Simulation summary

SevenNet-0 (machine-learned potential) run on ZrNi2Sb [P63/mmc] finished: min. optical phonon freq. at Γ (imag. as negative) = 72.92 cm^-1
PET-OMat-S (machine-learned potential) run on fluorite-type CoSi2 [Fm-3m], -2% biaxial strain in the (001) plane finished: min. optical phonon freq. at Γ (imag. as negative) = 289.8 cm^-1
Stillinger-Weber (force field) run on trigonal Zn3SeTe2 [P3m1] finished: min. optical phonon freq. at Γ (imag. as negative) = 32.82 cm^-1
rSCAN run on cubic strontium difluoride [Fm-3m], +2% biaxial strain in the (110) plane (remark: doubtful) finished: min. optical phonon freq. at Γ (imag. as negative) = 201.3 cm^-1
DFT-PBEsol run on wurtzite aluminium arsenide finished: min. optical phonon freq. at Γ (imag. as negative) = 67.02 cm^-1
DFT-PBEsol run on tetragonal NaCuSe [P4/nmm], +2.4% uniaxial strain along [110], other dimensions held finished: min. optical phonon freq. at Γ (imag. as negative) = 39.20 cm^-1
rVV10 run on orthorhombic SnGeS2 [Pmn2_1] finished: min. optical phonon freq. at Γ (imag. as negative) = 40.28 cm^-1
PET-OMat-S+D3(BJ) (machine-learned potential) run on CdCl2-type nickel dichloride, -1% biaxial strain in the (0001) plane finished: min. optical phonon freq. at Γ (imag. as negative) = 171.3 cm^-1
DFT-PBEsol run on rock-salt BaSe [Fm-3m], +0.75% biaxial strain in the (001) plane finished: min. optical phonon freq. at Γ (imag. as negative) = 101.3 cm^-1, ε∞ (isotropic average) = 5.534; vs measured: unstrained BaSe (rock-salt, Fm-3m): electronic permittivity = 4.97
PET-MAD-S 1.6 (machine-learned potential) run on LiInTe2 [P3m1], +2.25% biaxial strain in the (0001) plane finished: min. optical phonon freq. at Γ (imag. as negative) = 31.98 cm^-1
PET-OMAD-S+D3(BJ) (machine-learned potential) run on chalcopyrite copper gallium selenide, -1% uniaxial strain along [001] finished: min. optical phonon freq. at Γ (imag. as negative) = 54.52 cm^-1
DFT-PBE run on trigonal lanthanum lutetium oxide [P3m1] finished: min. optical phonon freq. at Γ (imag. as negative) = 93.94 cm^-1, ε∞ (isotropic average) = 4.498
DFT-PBE run on HfSe2 [I-42d] finished: min. optical phonon freq. at Γ (imag. as negative) = 43.12 cm^-1
revTPSS run on cubic Lu4Bi3P [Pm-3m] finished: min. optical phonon freq. at Γ (imag. as negative) = 23.22 cm^-1
DFT-PBEsol run on rhombohedral LiInCl4 [R-3m], at 6 GPa finished: min. optical phonon freq. at Γ (imag. as negative) = -84.25 cm^-1
DFT (LDA) run on tetragonal RbN2 [I4/mmm], +1.5% biaxial strain in the (100) plane finished: min. optical phonon freq. at Γ (imag. as negative) = 193.5 cm^-1
PET-OMat-S (machine-learned potential) run on K2WAgBr6 [Fm-3m] finished: min. optical phonon freq. at Γ (imag. as negative) = -45.83 cm^-1
MACE-MPA-0 (machine-learned potential) run on rhombohedral Al5NP4 [R3m] finished: min. optical phonon freq. at Γ (imag. as negative) = 72.36 cm^-1
PBE+D3(BJ) run on Ba3Ge2 [P43212] finished: min. optical phonon freq. at Γ (imag. as negative) = 30.06 cm^-1
DFT-PBE run on hexagonal K5NaS3 [P-62m] finished: min. optical phonon freq. at Γ (imag. as negative) = -51.54 cm^-1
DFT-PBEsol run on antifluorite Rb2S [Fm-3m], at 2 GPa finished: min. optical phonon freq. at Γ (imag. as negative) = 93.39 cm^-1, ε∞ (isotropic average) = 3.338, direction-averaged n(0) = 1.827, refractive index difference ne − no = 0.000
MACE-MPA-0 (machine-learned potential) run on monoclinic TaSbO [P2_1/c] finished: min. optical phonon freq. at Γ (imag. as negative) = -45.25 cm^-1
DFT-PBEsol run on SrAg2Si2 [I4/mmm] finished: min. optical phonon freq. at Γ (imag. as negative) = 91.24 cm^-1
DFT (r2SCAN) run on MoTe4Br, two-dimensional structure finished: min. optical phonon freq. at Γ (imag. as negative) = 13.77 cm^-1